1. nitrogen on the oxygen site near the interface of a-SiO2 on a-InGaZnO4, z = 2.5 Å into a-InGaZnO4 (z = 0 at interface 1), bonding neighbors: 1 Ga, 1 In, 1 Zn: HSE06 hybrid DFT (remark: one site in one model; the glass itself may hold the carrier; includes a wider rearrangement of the stack; not converged with the cell's size; this method missed its lab check) transition level above valence band of amorphous InGaZnO4 (+2/-1) 1.88 eV, transition level below conduction band of amorphous InGaZnO4 (+2/-1) 0.74 eV, transition level above valence band of amorphous SiO2 (+2/-1) 2.25 eV, transition level below conduction band of amorphous SiO2 (+2/-1) 5.22 eV
2. amorphous gallium zinc oxide with an atomic Ga:Zn ratio of 2:1, O atom (bonded to 3 Ga; 3.08 Å from the defect) at interstitial H (charge -1; as H on metal; nearest metals Ga at 1.6 Å, Zn at 1.9 Å, Ga at 3.0 Å, Ga at 3.3 Å and Ga at 3.6 Å): r2SCAN meta-GGA (remark: not checked against measurements; a learned potential made the glass; usually not the lowest form at this charge; includes a lasting rearrangement of the glass; without the cell's charged background, about 0.2 eV higher per unit of positive charge; with the core hole its sign may differ) initial-state O 1s binding-energy shift (relative to its element's mean in the defect-free film) 0.35 eV, initial-state O 1s binding-energy shift (relative to the same atom without the defect) 0.02 eV